Calculated properties

We ran rev-vdW-DF2 on PbSnSSe in R3m (at 2 GPa) (remark: doubtful: the gap is so narrow that the bands may be crossed or inverted) and found that its theoretical E_gap is 0.07 eV.
When GeSi₂C₃ in P3m1 (in the TiSi₂C₃ lattice) is calculated with DFT-PBEsol, the theoretical E_gap is 1.45 eV.
We ran DD-r²SCANH on BSe in R3̄m (in the BS lattice) and found that its theoretical E_gap is 2.91 eV.
We ran DFT-HSE06 on Y₃PdAg₂ in P4/mmm (in the Sc₃PdAg₂ lattice) and found that its theoretical E_gap is 0.00 eV.
When NaLi₂YP₂ in P3̄m1 is calculated with DFT-HSE06, the theoretical E_gap is 1.06 eV.
When RaAg₂Cl₆ in Immm is calculated with DFT-HSE06 (remark: doubtful: it relaxed to a cell whose proportions differ from the given one's by over 8%), the theoretical E_gap is 0.00 eV.
When AgCr2BiBr8 in I422 is calculated with r²SCAN+rVV10 (remark: not the ground state), the theoretical E_gap is 1.26 eV.
We ran r²SCAN+D3(BJ) on Zr2PbAsTe2 in P-4m2 and found that its theoretical E_gap is 0.00 eV.
We ran DFT-HSE06 on Sc3Al2AgSe8 in R3m and found that its theoretical E_gap is 1.14 eV.
When N2S3O in Cc (at 4 GPa) is calculated with DD-r²SCANH, the theoretical E_gap is 3.51 eV.
When AlNiCu4 in P4/mmm is calculated with HSEsol+SOC, the theoretical E_gap is 0.00 eV.
When Cs3Au2I in Immm (-2% uniaxial strain along [001]) is calculated with DFT-HSE06, the theoretical E_gap is 3.27 eV.
We ran HSEsol+SOC on Cs₂Li₄PSb in Pmm2 and found that its theoretical E_gap is 1.24 eV.
When Ti₂PtN in R3̄m is calculated with DFT-HSE06, the theoretical E_gap is 0.00 eV.
We ran DFT-PBEsol on Ga3AlNAs3 in Pm (+0.5% biaxial strain in the (001) plane) and found that its theoretical E_gap is 0.00 eV.
When CGe₂Si₅ in P3m1 is calculated with DFT-r2SCAN, the theoretical E_gap is 0.00 eV.